DFT results

Mo5TiHTe8 (P3_1), (20-21) surface
functional: DFT (r2SCAN)
γ_surf: 0.4 J m⁻²

NbCu2KS4 (Ama2)
functional: hybrid DFT (HSE06)
calculated E_g^dir: 2.81 eV
calculated band gap with SOC: 2.81 eV
crystal density: 3.28 g/cm³
energy relative to competing phases: -1 meV/atom

RuSiAsP (Pnma)
functional: DFT (r2SCAN)
enthalpy of formation: -0.4 eV/atom

CdLi2GeO4 (I-42m), H_i defect
functional: the study of a defect in DD-RSH-CAM (with r2SCAN's lattice and size correction)
interstitial H donor level below the CBM (DD-RSH-CAM): 0.47 eV
defect acceptor level above the VBM (DD-RSH-CAM): 5.29 eV
DD-RSH-CAM depth of the defect's deepest level from the nearer band edge: 0.47 eV
E_f(H_i⁺) at the VBM (DD-RSH-CAM, relative to H2 gas): -3.02 eV

Li2CaC3 (I4/mmm)
functional: DFT (r2SCAN)
crystal density: 2.18 g/cm³
energy relative to competing phases: -15 meV/atom
E_coh: 4.87 eV/atom

Hf3NbC4 (P63/mmc)
functional: DFT-PBEsol
γ (most stable face and termination): 2.53 J m⁻²
WF of the most easily formed facet in its most stable termination: 3.43 eV

PdK2C2 (P-3m1)
functional: DFT (r2SCAN)
volume per atom: 24 Å3/atom

LiTlBa2Mg4W2O8(PO4)4 (C2)
functional: hybrid DFT (HSE06)
calculated E_g^dir: 3.65 eV
calculated band gap with SOC: 3.67 eV

IrRuLaSi2 (I-4m2), (001) surface, slab: large
functional: DFT (r2SCAN)
DFT-r2SCAN adsorption energy of atomic hydrogen: -0.35 eV
ΔE_CO* (r2SCAN): -1.53 eV
difference in adsorption energy (H minus CO) at the r2SCAN level: 1.19 eV

Au2Sr8Se7 (R-3m)
functional: hybrid DFT (HSE06)
calculated E_g^dir: 1.64 eV
calculated band gap with SOC: 0.76 eV

SnNb8C6As4 (P2/m)
functional: DFT (r2SCAN)
volume per atom: 15 Å3/atom

TlF3 (Pnma)
functional: DFT (r2SCAN)
hole self-trapping energy: 1.21 eV
position of the hole polaron level relative to the valence band edge: 3.10 eV

YSbSi2As8Te6 (P-1)
functional: DFT (r2SCAN)
enthalpy of formation: -0.3 eV/atom

Os3Nd2SrSi9 (Cm), (62-1) surface
functional: DFT (r2SCAN)
γ_surf: 1.4 J m⁻²

Na2SiS3 (Cmc21)
functional: DFT (r2SCAN)
magnetic moment: 0.0 Bohr magnetons per atom

Al2MgGeP4 (I-42m)
functional: DFT (r2SCAN)
magnetic moment: 0.0 Bohr magnetons per atom